DFT results

Calculations on LaO₄W (space group Cmmm) with r2SCAN-L (remark: doubtful: a missing or small moment may come from starting with too little spin, or none) yield a density of states N(E) averaged over approximately EF ± 0.2 eV of 0.418 states/eV per atom.